DFT results

1. gaseous SiH2(NMe2)⁻, singlet, anion of: (dimethylamido)dihydridosilicon: ωB97X-D3(BJ) E_ZPE 2.612 eV
2. gaseous TaHCl4, name: tetrachlorohydridotantalum: ωB97X-D3(BJ) E_ZPE 0.358 eV, lowest harmonic vibrational frequency 89 cm⁻¹, highest normal-mode frequency (harmonic) 2021 cm⁻¹
3. gaseous SiCl3(NH3)⁻, singlet, in loosely held pieces, anion of: amminetrichlorosilicon: ωB97X-D3(BJ) E_ZPE 1.094 eV, lowest harmonic vibrational frequency 64 cm⁻¹, highest normal-mode frequency (harmonic) 3585 cm⁻¹
4. gaseous AlH2(OH2), name: aquadihydridoaluminium: ωB97X-D3(BJ) E_ZPE 1.011 eV, lowest harmonic vibrational frequency 132 cm⁻¹, highest normal-mode frequency (harmonic) 3902 cm⁻¹
5. gaseous Hf(NMe2)4⁺, doublet, cation of: tetrakis(dimethylamido)hafnium (TDMAH): ωB97X-D3(BJ) E_ZPE 8.916 eV
6. gaseous c-Si6H12⁺, doublet, cation of: cyclohexasilane: ωB97X-D3(BJ) E_ZPE 2.828 eV
7. gaseous Al(SiCl3)Cl2⁻, doublet, anion of: dichloro(trichlorosilyl)aluminium: ωB97X-D3(BJ) E_ZPE 0.240 eV, lowest harmonic vibrational frequency 21 cm⁻¹, highest normal-mode frequency (harmonic) 554 cm⁻¹
8. gaseous InH(OH)2, name: hydridodihydroxoindium: ωB97X-D3(BJ) E_ZPE 0.885 eV, lowest harmonic vibrational frequency 140 cm⁻¹, highest normal-mode frequency (harmonic) 3909 cm⁻¹